Calculated properties

rev-vdW-DF2 predicts that La2PtI2 (R-3m) has a net magnetization of 0.00 μ_B/atom. r²SCAN gives BaAuSi (No. 198) a calculated bandgap energy of 0.00 eV. rev-vdW-DF2 predicts that TlIrCl6 (No. 166) has a cell volume per atom of 29.8 Å³ per atom. r²SCAN predicts that In3BO3 (No. 176) has a crystallographic density Dx of 5.97 g/cm3, an E_coh per atom of 4.62 eV per atom and an electronic density of states at the Fermi level N(EF) of 0.183 per eV per atom. In the lab, TeO3 (R-3c) shows a density of 5.07 g/cm³. r²SCAN gives beta-TeO3 a crystallographic density Dx of 6.32 g/cm3, an E_compound − E_competing phases of -52 meV per atom and an E_coh per atom of 3.63 eV per atom. r²SCAN predicts that YCu2Si2 (No. 139) has a flat-surface solar absorptance of 46 %, a visible light transmittance of a film 200 nm thick of 0.0 % and a median-to-maximum ratio of the plasma frequencies along the three principal axes of 1. r²SCAN predicts that K2TeS2 (No. 36) has a formation enthalpy of -0.97 eV per atom. vdW-DF-cx predicts that NbReO6 (No. 107) has a crystallographic density Dx of 5.46 g/cm3 and an E_compound − E_competing phases of 19 meV per atom. r2SCAN+rVV10 predicts that Ba2GeBr6 (No. 157) (remark: without LO-TO splitting) has a highest optical phonon frequency at Γ of 209 1/cm. r2SCAN+rVV10 gives Mg2Sb (No. 164) an electron density-of-states effective mass of 0.86 m₀, a smallest principal value of the conduction-band effective mass tensor of 0.21 m₀, an electron effective mass in the heaviest direction of 0.34 m₀, a splitting between the lowest and next conduction bands at the conduction band minimum of 0.59 eV, a density of states effective mass of holes mdh of 0.55 m₀ and a lowest hole effective mass in any crystal direction of 0.09 m₀. r²SCAN predicts that Li7O2BrCl2 (I4/mmm) has a formation enthalpy of -1.95 eV per atom. a learned potential, on a structure that the potential relaxed and DFT didn't gives LiScBe4 (Cmmm) a volume of the MLFF-optimized structure without DFT optimization of 11.44 Å³ per atom, a MLIP formation energy (MLIP-relaxed structure, no DFT relaxation) of -0.022 eV per atom and a ML-potential decomposition energy (negative if stable, structure relaxed by the potential and not by DFT) of 132 meV per atom. r²SCAN gives TaMn2B4 (No. 71) a crystallographic density Dx of 8.99 g/cm3, an E_compound − E_competing phases of -13 meV per atom, an E_coh per atom of 6.20 eV per atom and an electronic density of states at the Fermi level N(EF) of 0.24 per eV per atom. r2SCAN+rVV10 predicts that HoCuSb2 (P4/nmm) has a net transport spin polarization along the majority-spin direction of 0.0 %, a vF (rms) of 9.10 10⁵ m/s, a smallest principal value of the plasma frequency tensor of 2.71 eV, a resistivity–mean free path product of 18.6 10⁻¹⁶ Ω m², a resistivity × electron MFP, best axis of 14.3 10⁻¹⁶ Ω m² and a worst-axis ρλ product of 45.7 10⁻¹⁶ Ω m². r2SCAN+rVV10 with independent particles and HSE06's gap predicts that Cs2Sn2BrCl5 (P21/c) (gap: HSE06, wavelength: 589, thickness: 500) has a difference in optical absorption threshold between polarizations of 0.33 eV, an α(589 nm) of 0.00 per μm, a theoretical maximum solar cell efficiency for a film 500 nm thick of 2.5 %, a high-frequency dielectric constant ε∞ in the independent-particle approximation of 3.73 and an Abbe value of 12.0. LDA gives YP2O6F (C2) a crystallographic density Dx of 3.28 g/cm3.